Computed values

Within MACE-MPA-0+D3(BJ) (machine-learned potential), a neutral Cs vacancy in tetragonal CsMg2Zn2As3 in P-4m2 (32-atom cell, μi = μi(pure element)) is found to have a defect formation energy of 2.23 eV. Within DFT-PBEsol, a neutral H interstitial defect in orthorhombic Hg4SeTe3 in Pmn21 (32-atom cell, μi = μi(pure element)) (remark: doubtful) is found to have a defect formation energy of 0.81 eV. A neutral N interstitial defect in monoclinic YCo3 in C2/m (36-atom simulation cell, Y-rich chemical potentials) was studied in PET-OMat-S (machine-learned potential), where its defect formation energy equals -0.19 eV. Within SG4, a neutral Te vacancy (site 1 of 7) in monoclinic CdZn7SeTe7 in Pm (32-atom cell, μi = μi(pure element)) (remark: doubtful: it includes the strain energy of another functional's geometry) is found to have a defect formation energy of 3.44 eV. A neutral Mo vacancy (site 3 of 4) in trigonal Mo4S2SeTe5 in P3m1 (36-atom cell, μi = μi(pure element)) was studied in DFT (LDA) (remark: doubtful: it includes the strain energy of another functional's geometry), where its defect formation energy equals 4.08 eV. Within DFT-PBEsol, a neutral Fe vacancy (site 2 of 4) in tetragonal Fe11Co5 in P4/mmm (32-atom simulation cell, Fe-rich chemical potentials) is found to have a defect formation energy of 2.03 eV. Within PET-MAD-S 1.6 (machine-learned potential), a neutral Al vacancy (site 1 of 3) in monoclinic InAlSb2 in Pm (48-atom cell, μi = μi(pure element)) is found to have a defect formation energy of 2.52 eV. A neutral Y vacancy (site 2 of 2) in tetragonal LaY4Al5 in P4/mmm (40-atom cell, μi = μi(pure element)) was studied in DFT (LDA) (remark: doubtful: it includes the strain energy of another functional's geometry), where its defect formation energy equals 2.48 eV. A neutral Au vacancy in tetragonal Y4Rh3Au in P4/mmm (32-atom cell, μi = μi(pure element)) was studied in PET-OMAD-S (machine-learned potential), where its defect formation energy equals 1.82 eV. A neutral S vacancy (6-fold site) in monoclinic Pb4S3Te in Cm (32-atom cell, μi = μi(pure element)) was studied in DFT (LDA) (remark: doubtful: it includes the strain energy of another functional's geometry), where its defect formation energy equals 2.40 eV. A neutral Y interstitial in monoclinic YPt3P in Pm (30-atom cell, μi = μi(pure element)) was studied in r²SCAN+SOC (remark: doubtful: it includes the strain energy of another functional's geometry), where its defect formation energy equals 1.00 eV. A neutral Ra vacancy in tetragonal Ra2ZrO4 in I4/mmm (35-atom cell, μi = μi(pure element)) was studied in DFT-PBEsol, where its defect formation energy equals 7.46 eV. Within PET-OMat-S (machine-learned potential), a neutral C interstitial in TaWMo2N4 in C2 (24-atom cell, from the pure elements) is found to have a defect formation energy of 3.44 eV. A neutral Au vacancy in monoclinic La3Au2Cu4 in C2/m (27-atom cell, μi = μi(pure element)) was studied in DFT-PBEsol, where its defect formation energy equals 1.98 eV. Neutral Mo on the Ta site in tetragonal Ta2Mo3 in I4/mmm (25-atom simulation cell, Mo-rich chemical potentials) was studied in r²SCAN+D3(BJ)+SOC (remark: doubtful: it includes the strain energy of another functional's geometry), where its defect formation energy equals -0.10 eV. Within hybrid DFT (HSE06), a neutral Mg vacancy in tetragonal MgZr3Ti2 in P4/mmm (24-atom cell, μi = μi(pure element)) (remark: doubtful: it includes the strain energy of another functional's geometry) is found to have a defect formation energy of 1.89 eV. Within DFT (LDA), neutral vanadium on the Mo site (next to 6 S) in monoclinic Mo3VS6Se2 in Cm (24-atom cell, μi = μi(pure element)) (remark: doubtful: it includes the strain energy of another functional's geometry) is found to have a defect formation energy of 0.00 eV. Within DFT-PBEsol, a neutral O vacancy (site 2 of 2) in rhombohedral CuNi2GeO6 in R3 (40-atom cell, μi = μi(pure element)) (remark: doubtful) is found to have a defect formation energy of 2.00 eV. Within DFT-PBEsol, a neutral Pt interstitial in La2Pt3InGa4 in P-4m2 (30-atom cell, from the pure elements) is found to have a defect formation energy of 0.65 eV. A neutral Cu vacancy in tetragonal Nb3Cu in P4/nmm (32-atom simulation cell, Cu-rich chemical potentials) was studied in r²SCAN+SOC (remark: doubtful: it includes the strain energy of another functional's geometry), where its defect formation energy equals 1.52 eV. A neutral Mg vacancy in tetragonal MgLa2Pd2 in P4/mbm (30-atom cell, μi = μi(pure element)) was studied in DFT (r2SCAN), where its defect formation energy equals 1.32 eV. Within hybrid DFT (HSE06), a neutral Sb interstitial in trigonal CaTlSbCl6 in P312 (27-atom cell, μi = μi(pure element)) (remark: doubtful: it includes the strain energy of another functional's geometry) is found to have a defect formation energy of 2.18 eV. Neutral Pt on the Si site in hexagonal TiPtSi in P63mc (36-atom cell, μi = μi(pure element)) was studied in r²SCAN+SOC, where its defect formation energy equals 0.97 eV. Within DFT (r2SCAN), neutral Pd on the Ca site in tetragonal Ca2PdNi3As4 in P-4m2 (30-atom cell, μi = μi(pure element)) is found to have a defect formation energy of 3.63 eV. Within vdW-DF2, neutral Sb on the Pd site (site 1 of 3) in tetragonal Ba2MgPd4Sb3 in P-4m2 (40-atom cell, μi = μi(pure element)) (remark: doubtful: it includes the strain energy of another functional's geometry) is found to have a defect formation energy of 2.35 eV. Within DFT (r2SCAN), a neutral Ru vacancy (site 2 of 3) in tetragonal CrRu5Si4 in P4/mmm (40-atom cell, μi = μi(pure element)) (remark: not the ground state) is found to have a defect formation energy of 2.10 eV. A neutral Rb vacancy in tetragonal Rb2MgCdF6 in P4/mmm (40-atom cell, μi = μi(pure element)) was studied in r²SCAN+D3(BJ)-ATM, where its defect formation energy equals 6.98 eV. A neutral Cs interstitial in tetragonal Cs2TaOCl5 in I4mm (36-atom cell, μi = μi(pure element)) was studied in PET-OMat-S+D3(BJ) (machine-learned potential), where its defect formation energy equals -1.15 eV. A neutral Be interstitial in tetragonal Be2Zn3SSe4 in I-4m2 (50-atom cell, μi = μi(pure element)) was studied in r²SCAN+rVV10, where its defect formation energy equals 3.47 eV. A neutral Si vacancy in YbRh2Si2 in I4/mmm (25-atom cell, from the pure elements) was studied in DFT-PBEsol, where its defect formation energy equals 3.65 eV. A neutral S vacancy in rhombohedral Mg2STe in R3m (64-atom cell, μi = μi(pure element)) was studied in DFT (r2SCAN), where its defect formation energy equals 4.82 eV. Within DFT-PBEsol, a neutral Ag vacancy (site 4 of 5) in hexagonal PtAg15 in P-6m2 (32-atom simulation cell, Pt-rich chemical potentials) is found to have a defect formation energy of 0.90 eV.